Simulation summary

Ag1 Na1 Te1 [P6₃/mmc]
functional: WC
atomic volume: 26 Å3/atom